Compound; Case; Theory; Remark; Result
amorphous In-Ga-Zn oxide (In:Ga:Zn = 1:3:6); O atom (neighbours Ga at 1.82 Å (which has 4 O), Ga at 1.95 Å (5 O), In at 2.12 Å (6 O)), defect-free, quenched sample 6, 1 eV broadening, energy scale calibrated to ZnO's measured peak; LAK with a full core hole on r²SCAN geometries; "not checked against measurements; a learned potential made the glass"; "cross section at the 1st of 3 maxima in the O K-edge NEXAFS spectrum 1.05 Mb; oxygen K-edge photoabsorption cross section at peak 2 of 3 0.84 Mb; O K-edge XANES intensity at the top of peak 3 of 3 (as a cross section) 0.42 Mb"
(101)-oriented SiO2 in the alpha-cristobalite phase with 4.9 surface Cl atoms per nm²; etch step (*O)3SiCl + Cl2(g) → (*O)2SiCl2 + *OCl (Cl2 breaking the Si-O back bond), 1.63 nm² cell; rev-vdW-DF2//r²SCAN+rVV10; not checked against measurements; "binding energy of the reactant to the surface (negative if bound) -0.25 eV; product energy relative to the separated reactants 2.04 eV; reaction energy from separated reactants to product at the most favorable site found 2.00 eV"
FeCl2(10-14); reaction Fe* + Cl* + CH4(g) → Fe(CH3)* + HCl(g) at a top Fe atom (originally bonded to 5 Cl), 1.50 nm² cell; rev-vdW-DF2//r²SCAN+rVV10; "not checked against measurements; its electronic state is in doubt"; ΔE of ligand uptake 2.37 eV
thermal ALD of TiN on N/Ti-terminated TiN(100) from Ti(N(CH3)2)3Cp, then N2H4; doses: 10 Pa for 2 s then 100 Pa for 10 s, with 5 s purges; a mean-field microkinetic model on rev-vdW-DF2 (worse than guessing on published processes); "this model missed its lab check; the model lacks some of a nitride's states, so a lack of growth may be false; growth from the precursor alone may be false; the model has no sink for the precursor's carbon, so any that stays limits growth; the precursor may go on decomposing, so the real window may end far lower; the film may be impure"; T_min of the ALD window (scan range 50–400 °C) 325 °C